Calculated properties

According to ωB97M-V//r2SCAN+rVV10, SF$_{6}$ on Si(110) whose top Si atoms each carry one H (coverage 0.80 per nm², intact) (remark: not checked against measurements) has an adsorption energy, negative when adsorption is favourable of -0.19 eV. At the rev-vdW-DF2 level, CH$_{3}$C(CH$_{2}$)OH adsorbed on the Ru (10-11) facet (remark: this method missed its lab check) shows a surface binding energy of the adsorbate, E$_{b}$ (negative if bound) of -1.75 eV and a formation energy w.r.t. CH$_{4}$(g) + H$_{2}$O(g) + H$_{2}$(g) of 1.60 eV. According to optB88-vdW//rev-vdW-DF2, Ni(acac)2 adsorbed on Al/Ni-terminated NiAl(110) precovered with 12.2 Al per nm² (1.64 nm² cell, acac: acetylacetonate) (remark: the same calculation in rev-vdW-DF2 missed its lab check on clean surfaces; an adsorbed state may be short-lived) has a surface binding energy of the adsorbate, E$_{b}$ (negative if bound) of -3.53 eV. According to ωB97M-V//r2SCAN+rVV10, dicobalt hexacarbonyl tert-butylacetylene adsorbed on bare anatase TiO2(101) (coverage 0.52 per nm², intact) (remark: not checked against measurements) has an adsorption energy, negative when adsorption is favourable of -1.31 eV. At the HSE06-D3//r2SCAN+rVV10 level, adsorption structure of C$_{2}$H$_{4}$ on bare, non-hydroxylated α-Al$_{2}$O$_{3}$(0001) (coverage 0.73 per nm², intact) shows an adsorption energy, negative when adsorption is favourable of -0.94 eV. According to rev-vdW-DF2, adsorbed CO$_{2}$ on bare Co(0001) (coverage 1.19 per nm², intact) (remark: the same calculation in r2SCAN+rVV10 missed its lab check) has an adsorption energy, negative when adsorption is favourable of -0.15 eV. According to r2SCAN+rVV10, AlCl3 adsorbed on α-cristobalite SiO2(101) with 4.9 NH2 per nm² (coverage 0.61 per nm², intact) (remark: not checked against measurements; counts from the monomer, though the vapour can be largely dimers; the surface is metastable, as it has a lower form) has an adsorption energy, negative when adsorption is favourable of -2.33 eV. At the RPBE-D3//r2SCAN+rVV10 level, Mo(NMe2)4 adsorbed on β-Si3N4(0001) with 6.0 NH2 and 6.0 NH per nm² (coverage 0.67 per nm², intact) (remark: not checked against measurements) shows an adsorption energy, negative when adsorption is favourable of -0.66 eV. At the rev-vdW-DF2 level, HCN(ads) on Si-terminated t-MoSi$_{2}$(112) with preadsorbed Si (16.9 nm⁻²) (1.24 nm² cell) (remark: this method missed its lab check on clean surfaces; the surface itself rearranges; the layer rearranges into a lower form than its reference; the layer has a lower arrangement that the search missed) shows a surface binding energy of the adsorbate, E$_{b}$ (negative if bound) of -1.80 eV and an E$_{ads}$ − E$_{ads}$(clean surface), positive if weaker of -0.14 eV. At the vdW-DF2 level, NO adsorbed on bare Ni(111) (coverage 1.20 per nm², intact) (remark: the same calculation in r2SCAN+rVV10 missed its lab check) shows an adsorption energy, negative when adsorption is favourable of -1.99 eV. At the r2SCAN+rVV10 level, NMe3 adsorbed on bare Cu2O(111) (coverage 0.81 per nm², intact) shows an adsorption energy, negative when adsorption is favourable of -1.86 eV. At the r2SCAN+rVV10 level, O$_{3}$ adsorbed on the clean β-Mo$_{2}$N(001) surface (coverage 0.69 per nm², intact) (remark: this method missed its lab check; the surface is metastable, as it has a lower form; at best metastable, as a reacted form is lower in r2SCAN+rVV10) shows an adsorption energy, negative when adsorption is favourable of -5.32 eV. According to r2SCAN+rVV10, BuOH adsorbed on Mo(110), with half a layer of O in threefold hollows (2×1) (coverage 0.89 per nm², intact) (remark: not checked against measurements) has an adsorption energy, negative when adsorption is favourable of -1.26 eV. At the RPA+rSE@PBEsol//r2SCAN+rVV10 level, H$_{2}$S on a Ge(100)-(2×1) slab whose dimer atoms each carry one H (coverage 0.78 per nm², intact) (remark: not checked against measurements) shows an adsorption energy, negative when adsorption is favourable of -0.24 eV. According to RPBE//rev-vdW-DF2, C$_{2}$H$_{2}$* on CH-precovered Ir(111), 7.8 CH nm⁻² (1.03 nm² cell) (remark: the same calculation in rev-vdW-DF2 missed its lab check on clean surfaces) has a surface binding energy of the adsorbate, E$_{b}$ (negative if bound) of -1.41 eV and an E$_{ads}$ − E$_{ads}$(clean surface), positive if weaker of 0.90 eV. According to HSE06-D3//r2SCAN+rVV10, ZnEt2 adsorbed on GaN(0001), with NH2 on three in four of the top Ga atoms and NH3 on the rest (coverage 0.95 per nm², intact) (remark: not checked against measurements; the slab has an unscreened polarization field) has an adsorption energy, negative when adsorption is favourable of -0.60 eV.